First-principles data

| compound | symmetry | case | theory | remark | result |
|---|---|---|---|---|---|
| amorphous In-Ga-Zn-O (In:Ga:Zn = 2:1:3) | - | Zn atom (bonded to 3 O; to 4 O without the defect; 2.77 Å from the defect) at an O vacancy (charge +2; the missing O was bonded to 1 Ga and 2 Zn; nearest metals Zn at 2.0 Å, Ga at 2.4 Å, Zn at 2.7 Å, Zn at 2.8 Å and Ga at 3.3 Å) | r2SCAN | not checked against measurements; a learned potential made the glass; includes a lasting rearrangement of the glass; without the cell's charged background, about 0.2 eV higher per unit of positive charge; with the core hole its sign may differ | initial-state contribution to the Zn 1s binding energy shift from the average over Zn atoms in the defect-free film 0.80 eV; initial-state Zn 1s core-level binding energy shift relative to the same atom in the defect-free structure 0.58 eV |
| HfO2 | - | recoiling Hf atom, monoclinic baddeleyite structure, axes a < b < c, β = 99°, bonded to 7 O, 192-atom cell at 0 K, kicked about 3° off [-100], 46° from pointing at a bonded neighbour, on a line that passes 0.9 Å from the O atom 3.4 Å ahead | r2SCAN molecular dynamics | - | largest single-atom E$_{kin}$ excluding the struck atom, following a recoil of 35.7 eV 5.0 eV; largest single-atom E$_{kin}$ excluding the struck atom, following a recoil of 42.8 eV 6.1 eV; largest single-atom E$_{kin}$ excluding the struck atom, following a recoil of 46.9 eV 7.0 eV; largest single-atom E$_{kin}$ excluding the struck atom, following a recoil of 51.4 eV 8.9 eV |
| zinc-blende SiGe | F$\bar{4}$3m | $\mathrm{Va_{Ge}}$-$\mathrm{O_{i}}$ complex, alloy with ordered site occupancy, spin-only moment 1 μ_B at charge state -1, 0 μ_B at charge state -2 | HSE06 | the same atoms are lower as another defect | transition level ε(2-/1-) measured from the VBM 0.82 eV; transition level ε(2-/1-) measured down from the CBM 0.27 eV |
| pristine Co(0001) | - | C atom (bonded to H and 2 N; C-N 1.32 to 1.34 Å) of intact adsorbed 1,2,4-triazole, adsorbed at a surface density of 1.19 × 10¹⁴ per cm² | r2SCAN on r2SCAN+rVV10 geometries | a charge-transfer final state, so the main line may lie higher | Bader charge on C in the core-hole state, including the charge of the hole -0.25 e; on-site spin magnetic moment μ$_s$ of C (XPS final state, with core hole) -0.16 Bohr magnetons; extra electrons in the adsorbate's Bader volumes with the core hole relative to the ground state (overestimate of charge transfer) 0.81 |
| amorphous In-Ga-Zn-O (In:Ga:Zn = 3:2:1) | - | In atom (bonded to 5 O; to 6 O without the defect; 2.61 Å from the defect) at an O vacancy holding one H (charge -1; as H on metal; the missing O was bonded to 2 In, 1 Ga and 1 Zn; nearest metals Zn at 1.8 Å, Ga at 2.0 Å, In at 2.2 Å, In at 2.6 Å and In at 3.3 Å) | LAK on r2SCAN geometries | such values missed their lab check, which had only other elements; a learned potential made the glass; it may ionize in a larger cell; metals trap two of the electrons, and in HSE06 such forms are almost never as stable as charge +1; includes a lasting rearrangement of the glass | C_Q(¹¹⁵In) 251 MHz |
| α-phase PdCl$_2$(110) | - | reaction Pd(NMe3)* + NMe3(g) → Pd(NMe3)2* at a top Pd atom (originally bonded to 4 Cl), lateral cell area of 1.55 nm² | rev-vdW-DF2//r2SCAN+rVV10 | not checked against measurements; a state may be metastable | ligand uptake energy (negative = exothermic) -0.49 eV |
| cubic Sc$_2$O$_3$ | - | $\mathrm{Va_{Sc}}$, Sc site with 6 O ligands, mean bond length 2.12 Å, net spin moment 0 μB when the charge is -1 and 1 μB when it is -2, metastable geometry at charge -2 | HISS + one-dimensional multiphonon theory with HSE06 coupling | one charge is never the lowest (negative U); a lower electronic state was found; the carrier changes its orbital on the way; one vibration describes it poorly; from an extrapolated curve; such values missed their lab check badly, and real capture can be far faster | direct multiphonon electron capture cross-section at 300 K, charge state -1 4.8e-20 cm² |
| a-InZnO (In:Zn = 2:1) | - | Zn atom (bonded to 4 O; 2.03 Å from the defect) at an O vacancy (charge +2; the missing O was bonded to 2 In and 2 Zn; nearest metals Zn at 2.0 Å, In at 2.2 Å, Zn at 2.3 Å, In at 2.4 Å and In at 3.6 Å) | HSE06 on r2SCAN geometries | such values missed their lab check; a learned potential made the glass; includes a lasting rearrangement of the glass | ⁶⁷Zn quadrupole coupling constant (C_Q) 46.3 MHz |
| a-InZnO (In:Zn = 5:1) | - | H atom (neighbours Zn at 1.74 Å (which has 4 O), In at 2.00 Å (4 O); nearest O at 2.80 and 2.85 Å) at an O vacancy holding one H (charge +1; as H on metal; the missing O was bonded to 2 In and 1 Zn; nearest metals Zn at 1.9 Å, In at 2.2 Å, In at 2.5 Å, Zn at 3.2 Å and In at 3.2 Å) | HSE06 on r2SCAN geometries | such values missed their lab check, which had only other elements; a learned potential made the glass | quadrupolar coupling C_Q(²H) 0.042 MHz; asymmetry η$_Q$ of the quadrupole coupling tensor 0.57 |
| γ-InSe (R3m) with 3.12 % of the In atoms substituted by Sn, i.e. 5.3×10²⁰ Sn per cm³ | - | bulk layered crystal, periodic array of neutral dopants, site beside 3 Se and 1 In (in its layer's upper half, along z), at the undoped r2SCAN+rVV10 lattice, site symmetry m, no spin-orbit coupling | LAK on r2SCAN+rVV10 geometries | not checked against measurements; another form is close in energy, and other methods may prefer it | theoretical ⟨E⟩ − E$_v$ of the majority-spin impurity band in the bandgap 0.78 eV; theoretical E$_{bottom}$(in-gap impurity band, majority spin) − E$_V$ 0.64 eV; theoretical in-gap impurity band (IB) upper edge for majority spin (VBM = 0) 0.82 eV; electron occupancy of the in-gap impurity band in the majority-spin channel 100 %; degree of localisation on Sn of the majority-spin impurity band in the gap 21 %; percentage of the dopant-induced majority-spin band in the gap residing on the atoms next to tin 49 % |
| cation-codoped polar orthorhombic Hf$_{0.5}$Zr$_{0.5}$O$_2$ containing Si (6.25% of cation sites) and Ce (6.25% of cation sites) | - | σ = 0, single SQS configuration, Hf$_{14}$Zr$_{14}$Si$_2$Ce$_2$O$_{64}$ | LDA | - | mean static relative permittivity at constant strain 26.2; ε$_{aa}$(0) at fixed strain, a being the long axis 20.4; strain-clamped static dielectric constant ε$_{bb}$ 26.7; κ along the polar axis c (static, fixed strain) 31.3 |
| a shorted capacitor of wurtzite Al0.75Y0.25N (0001) between Co(0001) electrodes | - | 8 cation planes thick, ordered alloy with zigzag chains of the rarer cation, hcp Co strained to fit the film, abrupt single-domain model, planes counted from the interface that the polarization points away from | r2SCAN+rVV10 | not checked against measurements | local cation–anion polar displacement normal to the interface at cation plane 7 0.58 angstrom; local cation–anion polar displacement normal to the interface at cation plane 8 0.61 angstrom |
| reaction SiCH3* → CH3* + Si* on Si-terminated NbSi2(10-12) precovered with 9.8 C per nm² | - | simulation cell of 1.53 nm² in the surface plane | harmonic transition-state theory on rev-vdW-DF2 | this method missed its lab check on clean surfaces' barriers; the surface itself rearranges; the layer rearranges into a lower form than its reference; the layer has a lower arrangement that the search missed; counts from the reactant's rearranged layer; the top may be too high, as its layer is in a higher form than the reactant's; the search may have missed a lower arrangement of the layer; may include a further rebuilding of the surface; the layer is metastable | log10 of the forward rate coefficient in s⁻¹ at 200 °C -6.2; log10 of the forward rate coefficient in s⁻¹ at 300 °C -2.9; log10 of the forward rate coefficient in s⁻¹ at 400 °C -0.6 |
| β-Si3N4(0001) with 6.0 Si-H and 6.0 NH per nm² | - | Br atom (no bond to the surface; accepting 3 H bonds from N) of reacted HBr (split into Br (with no bond to the surface) and H (on N)), adsorbed at a surface density of 0.67 × 10¹⁴ per cm² | r2SCAN+rVV10 | other products may be lower | shortest accepted hydrogen-bond distance r(H···A) with N as donor 2.13 angstrom; height above the topmost non-hydrogen atom of the adsorbate-free surface 2.1 angstrom |
| 4H-SiC | P63mc | Mg on Si's site next to Mg on Si's site, in its lowest form at each charge | HSE06 | the spin is unsure; not checked against measurements | lowest eigenvalue of the elastic dipole tensor in charge state 0 (positive for lattice expansion) 17.3 eV; intermediate principal elastic dipole component, charge 0 (sign convention: positive = expansive) 22.4 eV; elastic dipole tensor, max. principal value (q = 0, > 0 for expansion) 25.9 eV |
| the reaction PH3* → PH2* + H* on Rh(100) | - | - | RPBE//rev-vdW-DF2 | not checked against measurements | energy change of the surface reaction, each species adsorbed on its own -0.75 eV |
| diamond cubic Si | Fd$\bar{3}$m | $\mathrm{Ge_{Si}}$-$\mathrm{N_{i}}$ complex, net spin moment: 0 μB for charge +1, 1 μB for charge 0 | r2SCAN | this method missed its lab check | transition level ε(0/1+) measured from the VBM 0.25 eV; transition level ε(0/1+) measured down from the CBM 0.53 eV |
| sapphire (Al$_2$O$_3$) | - | $\mathrm{C_{Al}}$-$\mathrm{Ca_{Al}}$ complex, charge -3, spin 1/2, about C1 symmetry, nucleus: O with 1 C at 1.41 Å, 2 Al at 1.85 to 1.92 Å and 1 Ca at 2.12 Å, 1.41 Å from the atom with the most spin | HSE06 | - | smallest-magnitude principal value of the ¹⁷O hyperfine tensor -3.97 MHz; intermediate-magnitude principal value of the ¹⁷O hyperfine tensor -6.62 MHz; oxygen-17 hyperfine interaction tensor eigenvalue farthest from zero -38.8 MHz; core contribution to the ¹⁷O Fermi contact term 6.66 MHz |
| O vacancy decorated with 2 H atoms in the interfacial region of orthorhombic Hf$_{0.5}$Zr$_{0.5}$O$_2$(100) on amorphous SiO$_2$ | - | located 0.3 Å inside the orthorhombic Hf$_{0.5}$Zr$_{0.5}$O$_2$ layer from interface 1 | HSE06 | one site in one model; its depth differs with its charge; this method missed its lab check | Fermi energy, from the orthorhombic Hf$_{0.5}$Zr$_{0.5}$O$_2$ VBM, at which charge states +2 and 0 are equally stable 3.89 eV |
| cubic diamond (C) | - | $\mathrm{N_{C}}$-$\mathrm{Si_{C}}$ complex, charge -1, Cs symmetry, atom: the defect's Si, with 1 N and 3 C as neighbours | r2SCAN | - | on-site force constant along the stiffest axis (all other atoms fixed) 67.0 eV/Å²; on-site force constant along the intermediate principal axis (all other atoms fixed) 52.4 eV/Å²; minimum principal value of the onsite force-constant tensor Φ$_{ii}$ (all other atoms clamped) 24.1 eV/Å² |
| TaN | P-6m2 | Os migration by the vacancy mechanism, on Ta's site, paired with a vacancy of Ta | RPBE on r2SCAN geometries | not checked against measurements | binding energy of the solute–vacancy pair (positive values mean binding) 1.73 eV |
| a-GaZnO (Ga:Zn = 5:1) | - | O atom (neighbours Ga at 1.77 Å (which has 4 O), Ga at 1.79 Å (4 O); 2.09 Å from the defect) at an O vacancy (charge +2; the missing O was bonded to 3 Ga; nearest metals Ga at 1.6 Å, Ga at 2.2 Å, Ga at 2.6 Å, Ga at 3.3 Å and Ga at 3.4 Å), broadening of 1 eV, energy axis shifted so the ZnO peak matches experiment | r2SCAN with a full core hole | not checked against measurements; a learned potential made the glass; includes a lasting rearrangement of the glass | oxygen K-shell absorption cross-section σ at the spectrum's only peak 1.13 Mb |
| N vacancy near the Si$_3$N$_4$/polar-Al$_{0.25}$Ga$_{0.75}$N interfaces | - | 5.0 Å on the a-Si$_3$N$_4$ side of interface 1, Al$_{0.25}$Ga$_{0.75}$N(0001) metal face, site bonded to 3 Si atoms | HSE06 | one site in one model; a metastable level; includes a wider rearrangement of the stack; the carrier is trapped on other atoms nearby; its rebonding leaves an atom further out short of a bond; this method missed its lab check; includes rebonding | configuration-coordinate difference ΔQ between the +3 and +2 charge states 18.3 amu^½ Å |
| HfZrO$_4$ | Pc | $\mathrm{Sr_{Hf}}$, polar orthorhombic phase, Hf and Zr in alternate (001) planes, charge -1, spin 1/2, about C1 symmetry, nucleus: Zr with 7 O at 2.01 to 2.35 Å, 2.1 Å from the atom with the most spin | HSE06 | this charge is never the stable one; the isotropic part lacks core polarization | anisotropic component (A∥ − A$_{iso}$)/2 of the ⁹¹Zr hyperfine tensor 0.89 MHz |
| Ru(10-10) with 9.8 O per nm² on its terrace | - | etch step *RuO + *O → RuO2(g) (the Ru is an adatom, and takes O from the terrace), 0.92 nm² cell | r2SCAN+rVV10 | another form of the site takes a further ligand with no barrier; r2SCAN+rVV10's magnetism here may be an artefact | zero-point vibrational energy correction to the activation barrier -0.03 eV |
| gas-phase dissociative ionization e⁻ + B(NH2)(NHtBu)2 → B(NH2)(NHtBu)⁺ + NHtBu + 2 e⁻ | - | - | B2GP-PLYP-D3(BJ)//ωB97X-D3(BJ) | not checked against measurements | thermochemical onset at 0 K 10.12 eV |
| Ge(100)-(2×1) whose dimer atoms each bear one H, after 1.6 O per nm² have adsorbed | - | removal of one surface atom as GeH(g), lateral cell area of 1.28 nm² | r2SCAN+rVV10 | not checked against measurements; a rebuilt layer, which a real surface needn't reach; an upper bound | energy cost of removal at the easiest site found, with any ligands abstracted from the surface 5.21 eV |
| reaction HfHCpN* → HfCpN* + H* on Hf/N-terminated HfN(100) | - | - | optB88-vdW//rev-vdW-DF2 | this method puts whole depositions too far uphill | energy change of the surface reaction, each species adsorbed on its own 0.81 eV |
| amorphous InGaZnO4 with 6.9 OH per nm² | - | band of the bend of OH bonded to two Zn (mixed with the bend of OH bonded to Ga and In; the lower in wavenumber of 2 such; one mode per cell) at the reacting site before the step O-SiH2(NEt2)* + H2O → O-SiH2(OH)* + HNEt2 (earlier: SiH2(NEt2)2 binds at O-H and loses NEt2 as HNEt2), 1.2 nm² cell | PBEsol | not checked against measurements; one small patch, and a learned potential made the glass | IR intensity per cell from the dynamic dipole normal to the surface 0.1 km/mol |
| initially bare Ta(110), after adsorbing 1.1 Cl per nm² | - | reaction HCl(g) → Cl(surface) + 1/2 H2(g), 0.92 nm² cell | r2SCAN+rVV10 | this method missed its lab check | ΔE$_r$ averaged over coverage from 0 to this value -2.77 eV |
| polar orthorhombic (Pca21) Hf0.5Zr0.5O2 with Y on 6.25% of the cation sites and W on 3.12% of the cation sites | - | stress-free, one quasi-random Zr15Hf14Y2WO64 cell | r2SCAN+rVV10 | - | mass density 8.073 g/cc; effective frequency of the polar lattice vibrations 302 cm⁻¹ |
| CH$_3$CCHCCH$_2$(ads) → CH$_2$CCHCCH$_2$(ads) + H(ads) on Al/Cu-terminated η2-CuAl(001) in the b < c < a axis setting | - | - | optB88-vdW//rev-vdW-DF2 | the same calculation in rev-vdW-DF2 missed its lab check | E$_a$ from the adsorbed reactant 1.20 eV |